Crystal  Space group  Theory  Clamped-ion dielectric permittivity ε(∞)  Wavenumber of the lowest optical phonon at the Γ point [cm^-1]  Highest zone-centre vibrational frequency including the LO shift [cm^-1]  experimental value
zirconia (ZrO₂)  No. 113  r²SCAN  5.19  41  803  ZrO2 (phase not stated): electronic permittivity = 4.8 (from refractive index squared)